[r2SCAN+rVV10] As₄Cu₃W in Cm: ρ = 8.59 g/cm^3, signed distance to the hull of all other phases (positive above) = 52 meV/atom, cohesive energy = 4.11 eV/atom, DOS at the Fermi level = 0.31 per eV per atom